Computed values

Magnéli phase W$_{10}$O$_{29}$
functional: r²SCAN+U
density ρ: 7.08 g/cc
experiment: density = 7.16 g/cm³ (monoclinic, X-ray density)

CsSrAs (Pnma)
functional: r²SCAN+rVV10 shifted to the HSE06 gap
n$_a$(589 nm): 2.87
n (E ∥ b, λ = 589 nm): 2.83
n (E ∥ c, λ = 589 nm): 2.83

Hf2ZrCo4Si4 (Immm)
functional: r2SCAN meta-GGA
magnetic moment on the zirconium atom: -0.10 μ_B
magnetic moment on the cobalt atom: 0.60 μ_B

Bi$_2$Co$_2$O$_7$ (No. 227)
functional: r²SCAN+U
formation enthalpy: -1.05 eV per atom

PuCm$_2$O$_6$ (No. 164)
functional: r²SCAN+U
density of states at the Fermi level with spin-orbit coupling: 0.36 per eV per atom

ScZrCu$_6$ (No. 25)
functional: r2SCAN meta-GGA
imaginary part of the interband dielectric function at 3 eV: 13
imaginary part of the interband dielectric function at 5 eV: 13

Ir$_2$ZrIn (No. 139)
functional: r2SCAN meta-GGA
resistivity–mean free path product along the worst axis: 74.7 ×10⁻¹⁶ Ω m²

A-type Dy$_2$O$_3$
functional: r2SCAN meta-GGA
remark: 4f levels left out
theoretical VBM–CBM gap: 4.71 eV
experiment: Dy2O3 (Ia-3): band gap = 4.8 eV

Sr2Ni(PO4)2 (P21/c)
functional: r²SCAN+U
C46: 8.0 GPa

La$_2$Ni$_3$RhSn$_4$ (No. 115)
functional: r2SCAN meta-GGA
density of states at the Fermi level with spin-orbit coupling: 0.56 per eV per atom

Ca2Sc2Ge2O (I4/mmm)
functional: r2SCAN meta-GGA
resistivity–mean free path product along the worst axis: 160 ×10⁻¹⁶ Ω m²

ZrPdAl2 (P4/mmm)
functional: r2SCAN meta-GGA
plasma frequency: 4.80 eV
root-mean-square Fermi velocity: 6.98 ×10⁵ m/s
ρ$_{0λ}$ product: 15.5 ×10⁻¹⁶ Ω m²
minimum plasma frequency: 4.73 eV
largest intraband plasma frequency: 4.92 eV
resistivity scaling figure of merit ρλ for the best axis: 15.1 ×10⁻¹⁶ Ω m²

Sr$_2$IrZn$_6$ (No. 164)
functional: r2SCAN meta-GGA
CIE L*: 82
color coordinate a*: 0.00
b* coordinate in CIELAB colour space: 2
chroma (C*$_{ab}$): 2

YCo$_3$C (No. 221)
functional: r2SCAN meta-GGA
plasma frequency: 2.90 eV
root-mean-square Fermi velocity: 3.24 ×10⁵ m/s
ρ$_{0λ}$ product: 21.4 ×10⁻¹⁶ Ω m²
charge-current spin polarization P$_j$: 21 %

TmCr$_4$Al$_8$ (No. 139)
functional: r2SCAN meta-GGA
remark: 4f levels left out
theoretical VBM–CBM gap: 0.00 eV

MgPt$_6$Al$_5$ (No. 12)
functional: r2SCAN meta-GGA
density of electronic states at ε$_F$: 0.27 per eV per atom